Simulation summary

PW6B95-D3(BJ)//ωB97X-D3(BJ) predicts that the product-side complex on the gas-phase ligand-exchange pathway from MoF<sub>5</sub> + Zn(C<sub>2</sub>H<sub>5</sub>)<sub>2</sub> to Mo(C<sub>2</sub>H<sub>5</sub>)F<sub>4</sub> + Zn(C<sub>2</sub>H<sub>5</sub>)F (doublet state) (remark: not checked against measurements) has a H(298 K) − ΣH(free reactants, 298 K) of -163.5 kJ mol⁻¹.